First-principles data

[PBEsol on HSE06 geometries] Hf0.5Zr0.5O2/SiO2/Si(001), Si dangling bond (backed by two Si and one O) (charge +1; 1.0 Å into the Si from the Si/SiO2 interface at the channel's upper face; nearest its centre are Si at 0.0 Å, O at 1.6 Å and Si at 2.3 Å) in a stack (remark: atoms' shifts narrowly missed their lab check; one small model of the interface): initial-state O 1s binding energy shift due to the defect, for a single atom 3.3 Å from the defect centre = 0.27 eV, initial-state Si 2p binding energy shift due to the defect, for a single atom 3.3 Å from the defect centre = 0.50 eV, initial-state O 1s binding energy shift due to the defect, for a single atom 3.6 Å from the defect centre = 0.20 eV, defect-induced initial-state Si 2p binding-energy shift averaged over 3 atoms 3.8 Å from the defect center = 0.33 eV, change in Si 2p binding energy on introducing the defect (initial-state model, single-atom value, 3rd highest among 3 kinds of site 3.9 Å from the defect centre) = 0.15 eV, initial-state Si 2p binding-energy shift caused by the defect (mean over 2 atoms 3.9 Å from the defect's centre, the 2nd highest in value of 3 sorts there) = 0.30 eV
[r2SCAN ΔSCF on r2SCAN+rVV10 geometries] fluorinated monoclinic HfO2(-111) surface (18.3 F/nm²), O atom (bonded to Mo) of intact adsorbed MoO2Cl2, θ = 0.76 nm⁻² (remark: its lab check passed, but had no case like this; the surface is metastable, as it has a lower form; a bond of the surface opens): O 1s BE (vs. E_vac of the adsorbate-free surface, one-point calibration to experiment) = 538.56 eV, EB(O 1s) − EB(substrate O 1s) = 0.72 eV, ΔBE_initial(O 1s) vs. substrate peak = 0.89 eV, final-state (screening) contribution to the O 1s binding energy shift from the substrate line = -0.17 eV
[HSE06 ΔSCF on r2SCAN geometries] low-density a-InGaZnO4 (ρ = 4.75 g/cm³), random atom, no defects (remark: not checked against measurements; a learned potential made the glass): Zn 2p ⟨ΔEb⟩ over the 4 sites with bonds to 3 O (zero at the mean Zn binding energy of the film without defects) = 0.56 eV, Zn 2p ⟨ΔEb⟩ over the 12 sites with bonds to 4 O (zero at the mean Zn binding energy of the film without defects) = -0.19 eV
[ωB97M-V/SMD//B3LYP-D4 with no outer waters] aqueous [Ga(C3H6NO3)(H2O)4]²⁺ ion, octahedral, singlet, ligand bound by 1 amine N and 1 carboxyl O, protonated at alcohol O; ligand, in any protonation state: L-serinate: HOMO energy = -10.556 eV, LUMO eigenvalue (state may have diffuse character) = 0.267 eV, ΔE_solv (continuum model) = -1036.2 kJ mol⁻¹, dipole moment about the center of mass = 22.26 D
[r2SCAN] TlMo3Te3 [P63/m], after r2SCAN structural relaxation (remark: without dispersion, so weakly bound layers or chains may lie too far apart; its Fermi surface is small, so slight doping could change this greatly): average Fermi velocity = 7.14 ×10⁵ m/s
[r2SCAN+rVV10] unsupported 6-cation-layer Hf0.5Zr0.5O2 (001) slab cleaved from the monoclinic P21/c phase, alternating Hf and Zr planes, 2 HCl adsorbed per 27 Å² cell on each surface (remark: the same calculation in HSE06 missed its lab check; sensitive to the arrangement of H; the k-mesh can miss a band edge): IP (bulk VBM, higher-vacuum-level side) = 9.05 eV, ionisation energy I from bulk Ev at the face with lower E_vac = 8.89 eV
[PBEsol ΔSCF on HSE06 geometries] amorphous HfO2 on amorphous Al2O3, O atom (bonded to 3 Hf at 2.05 to 2.14 Å; 5.8 Å into the amorphous HfO2 from the interface) in a stack (remark: atoms' shifts narrowly missed their lab check; one small model of the interface): O 1s chemical shift from the average binding energy in the bulk-like region of the amorphous HfO2 = -0.34 eV, initial-state O 1s CLS (vs. a-HfO2 interior average) = -0.34 eV, electronic relaxation contribution to the O 1s BE shift from the average over interior oxygen atoms of the amorphous HfO2 = 0.00 eV
[r2SCAN] interstitial O in amorphous In-Ga oxide (In:Ga = 1:2), at a site where it rests at charge 0 as a peroxide ion, with O bonded to Ga at 1.93 Å, In at 2.58 Å, and O bonded to In at 2.09 Å, In at 2.22 Å, Fermi level at the conduction band minimum, against ½O2 (remark: a learned potential made the glass; not checked against measurements, and a related check on crystals missed; a single hole may be bound too weakly; one site in one model): charged-state formation energy (q = -1) = 0.00 eV
[LAK on r2SCAN geometries] amorphous multicomponent oxide with In, Ga and Zn cations in a mole ratio of 1:3:6, In atom (bonded to 6 O at 2.07 to 2.30 Å), quenched sample no. 2, free of defects (remark: such values missed their lab check, which had only other elements; a learned potential made the glass): indium-115 quadrupolar coupling C_Q = 254 MHz
[CCSD(T)//ωB97X-D3(BJ)] gas-phase negative-ion formation process IrBr + e⁻ → Br + Ir⁻ (remark: not checked against measurements): 0 K thermochemical limit for the reaction = 1.33 eV
[r2SCAN-D4//ωB97X-D3(BJ)] the gas-phase dissociative ionization e⁻ + InEt2 → InEt + C2H5⁺ + 2 e⁻ (remark: not checked against measurements): 0 K thermochemical limit for the reaction = 9.18 eV
[B3LYP-D4/C-PCM] first intermediate in the aqueous cleavage of the Si-O bond of Si(OH)3-OSiF3 (a cluster model of SiO2) by water, 3 further explicit waters, in pure water, associative path; at this point: adduct: Si–O_LG distance (LG: leaving group) = 1.768 angstrom
[LAK on r2SCAN geometries] a-In-Ga-O (cation ratio In:Ga = 2:1), In atom (bonded to 6 O; 3.73 Å from the defect) at an O vacancy (charge 0; the missing O was bonded to 4 In; nearest metals In at 1.9 Å, In at 2.1 Å, In at 2.2 Å, In at 2.6 Å and In at 3.6 Å) (remark: such values missed their lab check, which had only other elements; a learned potential made the glass; it may ionize in a larger cell): indium-115 quadrupolar coupling C_Q = -194 MHz
[PBEsol] Ca-Ta co-doped wurtzite AlN with 25% Ca and 12.5% Ta on the cation sites, zero pressure, one Al30Ca12Ta6N48 SQS (remark: the same calculation in r2SCAN+rVV10 missed its lab check): k_t² = 23.4 %
[PBE0-D3(BJ)//ωB97X-D3(BJ)] gaseous CoCl2(tmeda), name: dichloro(tetramethylethylenediamine)cobalt (remark: not checked against measurements): IE_v = 7.84 eV, AIE = 7.60 eV, EA (vertical) = 0.19 eV, AEA = 0.46 eV, anion vertical electron detachment energy (VEDE) = 0.71 eV
[PBE0-D3(BJ)/SMD//B3LYP-D4 with no outer waters and a literature proton hydration energy] aqueous half-reaction [RuF4(H2O)2] + e⁻ ⇌ [RuF4(H2O)2]⁻ (remark: the same calculation in ωB97M-V/SMD missed its lab check; the method's mean absolute error on like measurements is 0.38 V): E⁰ vs. standard hydrogen electrode = 0.46 V
[r2SCAN+rVV10] a 4-atom Ru cluster on monolayer WSe2, lowest flat-lying form: shortest Ru-Ru distance in the cluster = 2.29 angstrom, minimum distance to surface Se atoms = 2.39 angstrom, Bader net charge on the supported cluster (positive = electron-deficient) = 0.37 e, net Hirshfeld spin moment of the cluster = 0.1 μ_B, cluster–support adhesion energy, E_adh (gas-phase cluster fixed in the adsorbed geometry as reference, positive for binding) = 2.66 eV
[RPBE//rev-vdW-DF2] the reaction Ti(CH3CH(CH3)O)2N* + H* → Ti(CH3CH(CH3)O)N* + CH3CH(CH3)OH* on N/Ti-terminated TiN(100) (remark: the saddle is only one stage's, and another may be higher; DFT didn't follow the whole path): reaction barrier referenced to the separately adsorbed reactants = 1.73 eV
[HSE06 ΔSCF on r2SCAN geometries] C-type Sc2O3, F-on-O substitution (F_O), charge +1, atom: Sc with 5 O at 2.03 to 2.14 Å and 1 F at 2.25 Å, 2.3 Å from the defect (remark: such values missed their lab check, which had only other elements): Sc 2p core-level shift relative to the same site in the perfect crystal = 0.51 eV, ΔEB(Sc 2p) relative to the perfect-crystal Sc site average = 0.48 eV
[CCSD(T)//ωB97X-D3(BJ)] gas-phase dissociative ionization e⁻ + AlH(NHMe) → Al(NHMe) + H⁺ + 2 e⁻ (remark: not checked against measurements): 0 K thermochemical limit for the reaction = 15.38 eV
[transition-state theory with Eckart tunneling on PBE0-D3(BJ)//ωB97X-D3(BJ)] bimolecular oxidative-addition reaction between Co(CO)2(NO)(g) and NH3(g) producing CoH(NH2)(CO)2(NO)(g) (remark: the same calculation in ωB97M-V missed its lab check on rates; spin-contaminated; may be far slower at low pressure): log10 rate constant (cm3 molecule-1 s-1, 100 °C, high-P limit) = -33.2, log10 rate constant (cm3 molecule-1 s-1, 200 °C, high-P limit) = -29.0, log10 rate constant (cm3 molecule-1 s-1, 300 °C, high-P limit) = -26.2, log10 rate constant (cm3 molecule-1 s-1, 400 °C, high-P limit) = -24.2
[PBEsol] scandium-doped Hf0.5Zr0.5O2, antipolar orthorhombic phase (Pbca), 12.5% of cation sites doped, 3.12% of oxygen sites vacant as compensation, zero pressure, one Hf14Zr14Sc4O62 SQS (remark: not checked against measurements): smallest pseudocubic lattice constant = 5.018 angstrom, median of the three pseudocubic lattice parameters = 5.085 angstrom, length of the longest pseudocubic cell edge = 5.194 angstrom
[B2GP-PLYP-D3(BJ)//ωB97X-D3(BJ)] the gas-phase dissociative ionization e⁻ + GeMe3(CH2Ph) → GeMe3⁺ + CH2Ph + 2 e⁻ (remark: not checked against measurements; spin-contaminated): 0 K thermochemical limit for the reaction = 9.40 eV
[RPBE] lone W adatom on W(110) strained biaxially by +3% (remark: the same calculation in r2SCAN+rVV10 missed its lab check on metal adatoms): Ead, free-atom reference (negative for exothermic adsorption) = -6.669 eV
[r2SCAN on HSE06 geometries] Si, H-O pair (H_i–O_i), charge 0, spin 1/2, about Cs symmetry, nucleus: Si with 1 H at 1.72 Å and 3 Si at 2.32 Å, with the most spin (remark: this charge is never the stable one; probably depends on the cell's size; the isotropic part lacks core polarization): isotropic hyperfine constant a(²⁹Si) = -87.6 MHz, anisotropic ²⁹Si hyperfine constant b (A∥ = a + 2b) = -26.4 MHz
[r2SCAN+rVV10] SiOCH modeled as methylated amorphous SiO2 with 2.8 Si-CH3 and 1.4 OH groups per nm², following O-H* + MoOF4 → O-MoOF3* + HF, H2 adsorbed, 1.45 nm² periodic slab model (remark: one patch of a glass that a learned potential made; the reference surface relaxed to a lower form; the slab may have a lower form): adsorption-induced dipole moment per cell, positive if its positive end points away from the surface = -0.13 e Å, ZPE correction to E_ads = 0.09 eV, harmonic ΔS of adsorption at 250 °C and 1 bar = -92 J/(mol K)
[r2SCAN] δ-TaN [Fm-3m] (remark: the lattice has imaginary phonons at 295 K in one or more functionals): lattice constant a = 4.397 angstrom; vs experiment: a = 4.336 Å (δ, fcc)
[a collision-limit estimate on CCSD(T)//PBE0-D3(BJ)] gas-phase reaction CuCp(C2Me2) → CuCp + butyne, C2Me2: 2-butyne, butyne: 2-butyne (remark: not checked against measurements): common logarithm of an upper bound on the high-pressure-limit rate constant in s⁻¹ at 200 °C = -3.4, common logarithm of an upper bound on the high-pressure-limit rate constant in s⁻¹ at 300 °C = 0.2, common logarithm of an upper bound on the high-pressure-limit rate constant in s⁻¹ at 400 °C = 2.7
[transition-state theory on ωB97M-V//r2SCAN+rVV10] a-Al2O3 with an OH site density of 7.2 sites/nm², reaction C3H7Cl2Si* + H2 → C3H8Cl2Si + H* at a full inhibitor layer of trichloro(propyl)silane (bound by Si(nPr)Cl3 + H* → SiC3H7Cl2* + HCl; 2.7 per nm²), lateral cell area 1.11 nm², under 10 Pa of gas (remark: r2SCAN+rVV10 missed its lab check on layers' densities and losses; one patch of a glass that a learned potential made; other bonds change too; the slab has a lower form): −kB d ln k_des/d(1/T) of the gaseous product at 250 °C = 0.92 eV, log10 of the desorption rate constant of the gaseous product in s⁻¹ at 250 °C = 9.5
[r2SCAN-D4//ωB97X-D3(BJ)] dissociative electron capture by gaseous CF3CH2 to form the CF3⁻ anion and neutral CH2, parent molecule: 2,2,2-trifluoroethyl radical (remark: not checked against measurements): 0 K thermochemical limit for the reaction = 2.86 eV
[PBE0-D3(BJ)] gaseous BMe2(OAc): distance from the central B to the ligand C atom = 1.576 angstrom, distance from the central B to the ligand O atom = 1.615 angstrom, intrinsic atomic orbital (IAO) charge of the central B atom = 0.48 e, q_Bader(B), central atom = 2.10 e
[rev-vdW-DF2] CCC adsorbate on Mo(111) (remark: this method missed its lab check; some starts fell apart, so it may be short-lived): energy of formation from CH4(g) and H2(g) = 3.77 eV